Simulation summary

| Compound | Symmetry | Case | Theory | Remark | Result | experimental value |
|---|---|---|---|---|---|---|
| CaOCl | C2/m | - | DD-r2SCANH | - | computed band gap 7.41 eV | - |
| SnInPt | F$\bar{4}$3m | - | GGA-PBEsol | - | Debye temperature Θ$_{D}$ from the average sound velocity 209.4 K | - |
| K$_{2}$Rb$_{2}$CsH$_{5}$ | C2/m | - | GGA-PBEsol | without LO-TO splitting | highest Γ-point phonon frequency 720 cm^-1 | - |
| SnPdRhHf | F$\bar{4}$3m | - | LDA | - | lowest q = 0 optical phonon frequency ν$_{opt}$ (minus sign if imaginary) 65.07 cm^-1 | - |
| PtIrMo$_{4}$Nb$_{2}$ | Pm | - | r²SCAN | - | avg. NN distance at the Pt site (12 neighbors) 2.825 Å | - |
| K$_{2}$RbI$_{3}$ | P$\bar{3}$m1 | - | r²SCAN | - | electron effective mass m* 0.34 m_0 | - |
| NbHf$_{2}$N$_{3}$ | Immm | - | r²SCAN | - | D(E) averaged from about 0.2 eV below to about 0.2 eV above E$_{F}$ 0.289 states/eV per atom | - |
| PtRbH$_{2}$ | Cmcm | - | r²SCAN | doubtful: the k-mesh, or the interpolation on it, may be too coarse | D(E) averaged from about 0.2 eV below to about 0.2 eV above E$_{F}$ 0.129 states/eV per atom | - |
| Ag$_{2}$S | Cmcm | - | HSEsol | - | computed E$_{g}$^dir 2.195 eV | Ag2S (α, P21/c): band gap = 0.9 eV (bulk, approximate value) |
| ZnSrP | C2/m | - | PET-OMat-S (machine-learned potential) | - | G$_{Hill}$ 23.34 GPa; Hill Young's modulus E$_{H}$ 60.18 GPa; Hill-averaged Poisson ratio 0.289; speed of sound (longitudinal, polycrystalline) 4.319 km/s; polycrystalline shear wave velocity 2.352 km/s; Debye temperature Θ$_{D}$ from the average sound velocity 270.3 K | - |
| Fe$_{2}$RuOsP$_{8}$ | C2/m | under uniaxial strain of -1% in the [001] direction | HSE | - | maximum first-shell bond length around iron 2.248 Å; avg. transverse strain ε$_{T}$ 0.169 % | - |
| CsH$_{2}$I | Pmmn | +2.4% biaxial strain parallel to (001), zero out-of-plane strain | mBEEF | - | strain energy per atom 2.102 meV atom⁻¹; average in-plane stress (tensile positive) 0.482 GPa | - |
| Cu2GeO3 | Imm2 | - | HISS | doubtful | computed band gap 2.14 eV | - |
| TaAuO$_{3}$ | R$\bar{3}$c | - | r²SCAN | without LO-TO splitting | highest Γ-point phonon frequency 881 cm^-1 | - |
| Co$_{2}$Si | P$\bar{6}$2m | - | HISS | - | D(E) averaged from about 0.2 eV below to about 0.2 eV above E$_{F}$ 0.175 states/eV per atom; DOS spin polarization near E$_{F}$ -4.51 %; largest atomic spin magnetic moment 1.479 Bohr magnetons | - |
| VFe4AlPb2 | R-3m | - | LDA | doubtful: it includes the strain energy of another functional's geometry | formation enthalpy 0.21 eV per atom | - |